gaseous WClBr2, name: dibromochlorotungsten | B2GP-PLYP-D3(BJ)//ωB97X-D3(BJ) (remark: not checked against measurements) | first vertical ionization energy 8.09 eV | vertical EA 1.46 eV | adiabatic electron affinity 1.90 eV | negative-ion vertical detachment energy 2.53 eV